Relaxed structures from a DFT study of Ru(cyclo[CH2CHCHCHCHCH]) adsorbed on Al/Ru-terminated RuAl(110)

They can include metastable forms and reference structures, such as a clean host or a free molecule. Learned potentials proposed many of the starting structures, and made any amorphous part.

A slab (Al32C6H7Ru33), relaxed in rev-vdW-DF2 with the first 32 atoms held:
78
Lattice="10.3674 0 0 -3.4558 9.7744 0 0 0 25" pbc="T T F"
Ru 0.864 1.222 6
Al 3.456 1.222 6
Ru 6.048 1.222 6
Al 8.639 1.222 6
Al 0 3.665 6
Ru 2.592 3.665 6
Al 5.184 3.665 6
Ru 7.776 3.665 6
Ru -0.864 6.109 6
Al 1.728 6.109 6
Ru 4.32 6.109 6
Al 6.912 6.109 6
Al -1.728 8.553 6
Ru 0.864 8.553 6
Al 3.456 8.553 6
Ru 6.048 8.553 6
Al 0 0 8.116
Ru 2.592 0 8.116
Al 5.184 0 8.116
Ru 7.776 0 8.116
Ru -0.864 2.444 8.116
Al 1.728 2.444 8.116
Ru 4.32 2.444 8.116
Al 6.912 2.444 8.116
Al -1.728 4.887 8.116
Ru 0.864 4.887 8.116
Al 3.456 4.887 8.116
Ru 6.048 4.887 8.116
Ru -2.592 7.331 8.116
Al 0 7.331 8.116
Ru 2.592 7.331 8.116
Al 5.184 7.331 8.116
Al 3.424 1.163 10.142
Al 6.951 6.157 10.143
Ru 0.852 1.223 10.204
Al 8.633 1.225 10.202
Al 0.004 3.666 10.214
Al 5.191 3.666 10.193
Ru -0.846 6.107 10.206
Al 1.744 6.097 10.21
Ru 0.874 8.536 10.206
Al -1.725 8.551 10.232
Al 3.458 8.551 10.213
Ru 6.043 8.564 10.204
Ru 6.037 1.239 10.255
Ru 2.62 3.648 10.264
Ru 7.757 3.67 10.257
Ru 4.342 6.093 10.253
Ru 2.613 0.034 12.316
Ru 7.799 0.016 12.305
Ru 4.24 2.369 12.263
Ru 9.494 2.414 12.303
Al 1.663 2.453 12.346
Al -1.686 4.875 12.339
Ru 0.851 4.915 12.31
Ru 6.095 4.983 12.268
Ru 2.559 7.341 12.309
Ru 7.75 7.301 12.315
Al 5.152 7.383 12.338
Al 1.751 9.746 12.339
Al -3.423 9.751 12.344
Al 6.918 2.438 12.438
Al 3.415 4.931 12.443
Al -0.037 7.355 12.355
Ru 5.135 3.683 14.081
H 5.546 1.109 15.528
H 7.487 4.915 15.558
C 5.505 2.18 15.737
H 7.64 2.433 15.722
C 6.597 4.314 15.759
H 5.295 6.054 15.826
H 3.326 2.196 15.859
C 4.245 2.779 15.944
C 5.368 4.97 15.93
C 4.166 4.2 16.032
H 3.198 4.697 16.112
C 6.759 2.881 16.208
H 6.913 2.792 17.306

A slab (Al32C6H7Ru33), relaxed in rev-vdW-DF2 with the first 32 atoms held:
78
Lattice="10.3674 0 0 -3.4558 9.7744 0 0 0 25" pbc="T T F"
Ru 0.864 1.222 6
Al 3.456 1.222 6
Ru 6.048 1.222 6
Al 8.639 1.222 6
Al 0 3.665 6
Ru 2.592 3.665 6
Al 5.184 3.665 6
Ru 7.776 3.665 6
Ru -0.864 6.109 6
Al 1.728 6.109 6
Ru 4.32 6.109 6
Al 6.912 6.109 6
Al -1.728 8.553 6
Ru 0.864 8.553 6
Al 3.456 8.553 6
Ru 6.048 8.553 6
Al 0 0 8.116
Ru 2.592 0 8.116
Al 5.184 0 8.116
Ru 7.776 0 8.116
Ru -0.864 2.444 8.116
Al 1.728 2.444 8.116
Ru 4.32 2.444 8.116
Al 6.912 2.444 8.116
Al -1.728 4.887 8.116
Ru 0.864 4.887 8.116
Al 3.456 4.887 8.116
Ru 6.048 4.887 8.116
Ru -2.592 7.331 8.116
Al 0 7.331 8.116
Ru 2.592 7.331 8.116
Al 5.184 7.331 8.116
Al 8.6 1.175 10.144
Al 1.76 6.168 10.141
Al 3.439 1.234 10.21
Ru 6.03 1.224 10.206
Al -0.007 3.665 10.192
Al 5.18 3.665 10.213
Ru 4.332 6.108 10.204
Al 6.918 6.106 10.202
Ru 6.052 8.541 10.204
Al -1.73 8.554 10.213
Ru 0.854 8.57 10.206
Al 3.454 8.554 10.232
Ru 0.842 1.237 10.253
Ru 2.564 3.683 10.264
Ru 7.794 3.661 10.257
Ru -0.853 6.091 10.255
Ru 7.802 0.03 12.315
Ru 9.457 2.348 12.27
Ru 4.335 2.415 12.309
Al 6.872 2.455 12.34
Al 3.523 4.877 12.345
Ru 6.06 4.916 12.303
Ru 0.946 4.961 12.261
Ru 2.572 7.296 12.316
Ru 7.754 7.312 12.305
Al -0.022 7.358 12.339
Al 5.152 7.353 12.344
Al -3.423 9.721 12.338
Ru -0.83 9.763 12.309
Al 1.772 2.398 12.442
Al 8.637 4.891 12.439
Al 1.766 9.75 12.355
Ru 0.062 3.64 14.081
H -0.308 6.216 15.544
H 8.084 2.425 15.573
H 7.954 4.909 15.747
C -0.277 5.142 15.747
H -0.099 1.266 15.819
C 8.98 3.018 15.769
H 1.903 5.106 15.848
C -0.162 2.35 15.927
C 0.98 4.531 15.939
C 1.047 3.109 16.021
H 2.011 2.604 16.089
C -1.533 4.451 16.224
H 8.689 4.536 17.324

A slab (Al32C6H7Ru33), relaxed in rev-vdW-DF2 with the first 32 atoms held:
78
Lattice="10.3674 0 0 -3.4558 9.7744 0 0 0 25" pbc="T T F"
Ru 0.864 1.222 6
Al 3.456 1.222 6
Ru 6.048 1.222 6
Al 8.639 1.222 6
Al 0 3.665 6
Ru 2.592 3.665 6
Al 5.184 3.665 6
Ru 7.776 3.665 6
Ru -0.864 6.109 6
Al 1.728 6.109 6
Ru 4.32 6.109 6
Al 6.912 6.109 6
Al -1.728 8.553 6
Ru 0.864 8.553 6
Al 3.456 8.553 6
Ru 6.048 8.553 6
Al 0 0 8.116
Ru 2.592 0 8.116
Al 5.184 0 8.116
Ru 7.776 0 8.116
Ru -0.864 2.444 8.116
Al 1.728 2.444 8.116
Ru 4.32 2.444 8.116
Al 6.912 2.444 8.116
Al -1.728 4.887 8.116
Ru 0.864 4.887 8.116
Al 3.456 4.887 8.116
Ru 6.048 4.887 8.116
Ru -2.592 7.331 8.116
Al 0 7.331 8.116
Ru 2.592 7.331 8.116
Al 5.184 7.331 8.116
Al 3.424 1.169 10.144
Al 6.957 6.159 10.142
Ru 0.852 1.222 10.204
Al 8.635 1.227 10.202
Al 0.002 3.664 10.213
Al 5.185 3.659 10.193
Ru -0.845 6.106 10.206
Al 1.744 6.098 10.21
Ru 0.872 8.537 10.206
Al 3.457 8.549 10.214
Al -1.726 8.551 10.232
Ru 6.042 8.564 10.204
Ru 6.037 1.238 10.257
Ru 2.614 3.65 10.252
Ru 7.755 3.67 10.255
Ru 4.346 6.089 10.264
Ru 2.612 0.034 12.315
Ru 7.801 0.019 12.303
Ru 4.247 2.367 12.27
Ru 9.496 2.416 12.305
Al 1.669 2.456 12.337
Al -1.693 4.875 12.339
Ru 0.844 4.915 12.309
Ru 6.092 4.988 12.262
Ru 2.562 7.333 12.31
Ru 7.751 7.299 12.316
Al 5.153 7.389 12.346
Al 1.754 9.739 12.34
Al -3.423 9.751 12.344
Al 6.92 2.44 12.438
Al 3.401 4.91 12.441
Al -0.035 7.358 12.355
Ru 5.152 3.708 14.081
H 7.722 4.149 15.525
H 4.742 1.087 15.564
H 7.142 1.74 15.721
C 6.695 3.842 15.735
C 5.025 2.122 15.763
H 2.959 2.797 15.829
C 4.01 3.077 15.932
C 5.723 4.844 15.942
H 5.98 5.902 15.857
C 4.353 4.462 16.032
H 3.571 5.219 16.111
C 6.436 2.43 16.209
H 6.572 2.313 17.306

A slab (Al32C6H7Ru33), relaxed in rev-vdW-DF2 with the first 32 atoms held:
78
Lattice="10.3674 0 0 -3.4558 9.7744 0 0 0 25" pbc="T T F"
Ru 0.864 1.222 6
Al 3.456 1.222 6
Ru 6.048 1.222 6
Al 8.639 1.222 6
Al 0 3.665 6
Ru 2.592 3.665 6
Al 5.184 3.665 6
Ru 7.776 3.665 6
Ru -0.864 6.109 6
Al 1.728 6.109 6
Ru 4.32 6.109 6
Al 6.912 6.109 6
Al -1.728 8.553 6
Ru 0.864 8.553 6
Al 3.456 8.553 6
Ru 6.048 8.553 6
Al 0 0 8.116
Ru 2.592 0 8.116
Al 5.184 0 8.116
Ru 7.776 0 8.116
Ru -0.864 2.444 8.116
Al 1.728 2.444 8.116
Ru 4.32 2.444 8.116
Al 6.912 2.444 8.116
Al -1.728 4.887 8.116
Ru 0.864 4.887 8.116
Al 3.456 4.887 8.116
Ru 6.048 4.887 8.116
Ru -2.592 7.331 8.116
Al 0 7.331 8.116
Ru 2.592 7.331 8.116
Al 5.184 7.331 8.116
Ru 0.878 1.206 10.21
Al 3.47 1.241 10.243
Al 8.645 1.25 10.214
Al 5.171 3.647 10.248
Al 0.003 3.652 10.211
Ru 2.593 3.663 10.219
Ru 7.776 3.694 10.186
Ru -0.853 6.105 10.204
Al 1.741 6.114 10.213
Ru 4.338 6.1 10.21
Al 6.923 6.134 10.204
Al -1.748 8.531 10.192
Ru 0.835 8.548 10.192
Al 3.428 8.534 10.197
Ru 6.031 8.565 10.221
Ru 6.043 1.221 10.259
Ru 7.682 0.044 12.335
Al 1.769 2.441 12.325
Ru -0.817 2.469 12.321
Al 6.978 2.617 12.288
Al -1.724 4.91 12.323
Ru 0.859 4.886 12.293
Al 3.454 4.872 12.317
Ru 6.036 4.994 12.288
Al 0.002 7.313 12.335
Ru 2.594 7.314 12.318
Ru -2.592 7.35 12.32
Ru -0.975 9.734 12.274
Al 1.572 9.678 12.32
Al 10.28 0.015 12.351
Al 5.161 7.395 12.354
Ru 4.387 2.413 12.456
Ru 6.491 1.014 14.155
H 3.822 2.719 14.349
H 5.835 4.255 14.703
C 4.798 2.361 14.815
H 3.845 0.446 15.341
H 7.968 3.195 15.432
C 5.719 3.41 15.413
C 4.714 1.092 15.484
C 7.023 2.657 15.541
C 5.827 0.639 16.247
C 7.028 1.413 16.232
H 5.349 3.834 16.37
H 7.949 0.994 16.64
H 2.351 9.428 16.714

A slab (Al32C6H7Ru33), relaxed in rev-vdW-DF2 with the first 32 atoms held:
78
Lattice="10.3674 0 0 -3.4558 9.7744 0 0 0 25" pbc="T T F"
Ru 0.864 1.222 6
Al 3.456 1.222 6
Ru 6.048 1.222 6
Al 8.639 1.222 6
Al 0 3.665 6
Ru 2.592 3.665 6
Al 5.184 3.665 6
Ru 7.776 3.665 6
Ru -0.864 6.109 6
Al 1.728 6.109 6
Ru 4.32 6.109 6
Al 6.912 6.109 6
Al -1.728 8.553 6
Ru 0.864 8.553 6
Al 3.456 8.553 6
Ru 6.048 8.553 6
Al 0 0 8.116
Ru 2.592 0 8.116
Al 5.184 0 8.116
Ru 7.776 0 8.116
Ru -0.864 2.444 8.116
Al 1.728 2.444 8.116
Ru 4.32 2.444 8.116
Al 6.912 2.444 8.116
Al -1.728 4.887 8.116
Ru 0.864 4.887 8.116
Al 3.456 4.887 8.116
Ru 6.048 4.887 8.116
Ru -2.592 7.331 8.116
Al 0 7.331 8.116
Ru 2.592 7.331 8.116
Al 5.184 7.331 8.116
Al 5.152 3.606 10.141
Al -1.689 8.6 10.144
Ru 0.86 1.233 10.204
Al 3.458 1.22 10.232
Ru 6.057 1.205 10.206
Al 8.641 1.221 10.213
Al -0.007 3.668 10.202
Ru 2.579 3.667 10.204
Al 1.732 6.109 10.214
Al 6.918 6.11 10.193
Al 3.472 8.541 10.21
Ru 0.881 8.551 10.206
Ru 7.764 3.683 10.255
Ru -0.883 6.113 10.257
Ru 4.348 6.091 10.264
Ru 6.07 8.538 10.252
Ru 7.742 0.011 12.309
Al 10.335 0.052 12.337
Al 1.76 2.421 12.344
Al 6.934 2.416 12.339
Ru -0.842 2.461 12.305
Ru 4.34 2.478 12.316
Ru 5.966 4.812 12.261
Ru 0.853 4.858 12.303
Al 3.389 4.897 12.346
Al 0.041 7.319 12.34
Ru -2.545 7.426 12.27
Ru 2.578 7.359 12.31
Ru -0.89 9.745 12.315
Al 5.146 0.024 12.355
Al -1.723 4.882 12.438
Al 5.141 7.376 12.441
Ru 6.854 6.129 14.081
H 7.28 3.561 15.536
H -1.184 7.387 15.57
C 7.228 4.633 15.742
H -1.008 4.906 15.737
C -2.069 6.778 15.767
H 6.977 8.504 15.821
H 5.048 4.627 15.851
C 5.96 5.219 15.94
C 7.061 7.421 15.928
C 5.866 6.639 16.024
H 4.893 7.126 16.096
C 8.473 5.347 16.218
H -1.744 5.26 17.317

A slab (Al32C6H7Ru33), relaxed in rev-vdW-DF2 with the first 32 atoms held:
78
Lattice="10.3674 0 0 -3.4558 9.7744 0 0 0 25" pbc="T T F"
Ru 0.864 1.222 6
Al 3.456 1.222 6
Ru 6.048 1.222 6
Al 8.639 1.222 6
Al 0 3.665 6
Ru 2.592 3.665 6
Al 5.184 3.665 6
Ru 7.776 3.665 6
Ru -0.864 6.109 6
Al 1.728 6.109 6
Ru 4.32 6.109 6
Al 6.912 6.109 6
Al -1.728 8.553 6
Ru 0.864 8.553 6
Al 3.456 8.553 6
Ru 6.048 8.553 6
Al 0 0 8.116
Ru 2.592 0 8.116
Al 5.184 0 8.116
Ru 7.776 0 8.116
Ru -0.864 2.444 8.116
Al 1.728 2.444 8.116
Ru 4.32 2.444 8.116
Al 6.912 2.444 8.116
Al -1.728 4.887 8.116
Ru 0.864 4.887 8.116
Al 3.456 4.887 8.116
Ru 6.048 4.887 8.116
Ru -2.592 7.331 8.116
Al 0 7.331 8.116
Ru 2.592 7.331 8.116
Al 5.184 7.331 8.116
Ru 0.875 1.213 10.206
Ru 6.037 1.221 10.245
Al 8.635 1.232 10.233
Al 3.474 1.253 10.24
Al -0.006 3.655 10.213
Ru 2.587 3.667 10.215
Ru 7.771 3.69 10.183
Ru -0.862 6.109 10.2
Al 1.733 6.116 10.206
Ru 4.331 6.101 10.213
Al 6.911 6.128 10.22
Al -1.748 8.543 10.209
Ru 0.837 8.547 10.191
Al 3.438 8.544 10.226
Ru 6.029 8.565 10.207
Al 5.165 3.645 10.258
Al 6.96 2.59 12.244
Ru 2.535 0.006 12.273
Al 10.343 0.01 12.345
Ru -0.837 2.455 12.319
Al 1.728 2.47 12.307
Al -1.736 4.91 12.323
Ru 0.841 4.906 12.289
Al 3.432 4.851 12.305
Ru 6.019 4.959 12.316
Ru -2.595 7.349 12.312
Al -0.021 7.332 12.333
Ru 2.582 7.283 12.316
Al 1.637 9.672 12.29
Al 5.164 7.353 12.354
Ru 4.301 9.769 12.392
Ru 4.34 2.412 12.637
Ru 6.397 1.108 14.049
H 6.153 4.66 14.329
C 4.298 3.461 14.609
H 3.49 4.196 14.733
H 2.885 1.827 14.897
C 3.945 2.099 14.872
C 5.654 3.952 15.071
C 6.605 2.824 15.4
C 4.838 1.193 15.593
H 7.634 3.126 15.621
H 4.418 0.26 15.976
H 5.528 4.608 15.959
C 6.097 1.667 16.073
H 6.684 1.098 16.798

A slab (Al32C6H7Ru33), relaxed in rev-vdW-DF2 with the first 32 atoms held:
78
Lattice="10.3674 0 0 -3.4558 9.7744 0 0 0 25" pbc="T T F"
Ru 0.864 1.222 6
Al 3.456 1.222 6
Ru 6.048 1.222 6
Al 8.639 1.222 6
Al 0 3.665 6
Ru 2.592 3.665 6
Al 5.184 3.665 6
Ru 7.776 3.665 6
Ru -0.864 6.109 6
Al 1.728 6.109 6
Ru 4.32 6.109 6
Al 6.912 6.109 6
Al -1.728 8.553 6
Ru 0.864 8.553 6
Al 3.456 8.553 6
Ru 6.048 8.553 6
Al 0 0 8.116
Ru 2.592 0 8.116
Al 5.184 0 8.116
Ru 7.776 0 8.116
Ru -0.864 2.444 8.116
Al 1.728 2.444 8.116
Ru 4.32 2.444 8.116
Al 6.912 2.444 8.116
Al -1.728 4.887 8.116
Ru 0.864 4.887 8.116
Al 3.456 4.887 8.116
Ru 6.048 4.887 8.116
Ru -2.592 7.331 8.116
Al 0 7.331 8.116
Ru 2.592 7.331 8.116
Al 5.184 7.331 8.116
Al 3.426 1.178 10.139
Ru 0.857 1.221 10.205
Al 0.002 3.641 10.231
Ru 2.611 3.67 10.235
Al 5.194 3.673 10.19
Ru 7.775 3.67 10.246
Ru -0.844 6.1 10.209
Al 1.732 6.103 10.193
Ru 4.32 6.101 10.239
Al 6.94 6.138 10.155
Al -1.72 8.544 10.227
Ru 0.882 8.533 10.205
Al 3.479 8.573 10.229
Ru 6.041 8.554 10.21
Ru 6.025 1.24 10.26
Al 8.641 1.212 10.296
Ru 2.646 0.045 12.297
Ru 4.245 2.386 12.302
Al 7.017 2.403 12.312
Al 1.694 2.477 12.305
Ru 0.869 4.942 12.29
Ru 6.053 4.972 12.319
Ru 2.553 7.316 12.285
Ru 7.754 7.275 12.303
Al 5.145 7.367 12.339
Al -3.398 9.744 12.277
Al 1.779 9.739 12.333
Al -1.697 4.848 12.352
Al 3.435 4.909 12.394
Al -0.047 7.366 12.356
Ru -0.815 2.439 12.501
Ru 4.35 9.77 12.511
Ru 5.491 3.357 14
C 9.62 1.378 14.492
C 8.587 0.33 14.563
C 7.207 0.692 14.622
H 0.268 1.055 14.749
C 9.265 2.752 14.684
C 6.806 2.101 14.945
H -0.3 3.409 15.033
H 5.437 9.139 14.975
H 3.06 9.705 14.992
H 7.658 4.085 15.302
C 7.949 3.017 15.388
H 5.993 2.071 15.733
H 8.119 2.851 16.474
